Task: estimate the HSE06 hybrid DFT result for Nb₁₆CuPt (space group Cmmm).
Answer: calculated Eg 0.00 eV

Task: estimate the BLYP result for Y₇In₂Se₃ (space group C2/m).
Answer: calculated Eg 0.00 eV

Task: estimate the HISS result for a (010) slab of Zn₂SnAs₃ (space group Cc) (d_slab = 6.1 Å).
Answer: calculated Eg 0.00 eV

Task: estimate the HSE06 hybrid DFT result for Rb2CdO2 (space group Pbcn).
Answer: calculated Eg 2.55 eV

Q: What does vdW-DF3-opt1 give for a (100) slab of La₆PtZn₅ (space group Cmmm) (d_slab = 7.8 Å)?
A: The calculated Eg is 0.00 eV.

Task: estimate the HISS result for a (010)-oriented film of BaSr₂Ga₂Si₂ (thickness t ≈ 12 Å (ordered-cell indices), Na substitution at the outermost Ba sites).
Answer: calculated Eg 0.00 eV

Task: estimate the HSE06 hybrid DFT result for La2YNi2B2N3 (space group I4/mmm).
Answer: calculated Eg 0.00 eV

Task: estimate the r2SCAN meta-GGA result for Y2Se3 (space group C2/c).
Answer: calculated Eg 1.74 eV

Task: estimate the DFT (PBEsol) result for a (010) slab of TiAlV₂C₄ (space group C2/m) (d_slab = 4.4 Å).
Answer: calculated Eg 0.00 eV

Task: estimate the SG4 result for Ti₁₂Zn₃Sn (space group Im3̄m).
Answer: calculated Eg 0.00 eV

Task: estimate the HISS+SOC result for a (101̄0)-oriented film of NaSrBi (≈7-Å-thick layer, indices in the ordered crystal's lattice basis).
Answer: calculated Eg 0.32 eV

Q: What does HSE06 hybrid DFT give for a (110) slab of NaSnF₂Cl (space group P2₁/m) (d_slab = 10.0 Å)?
A: The calculated Eg is 4.72 eV.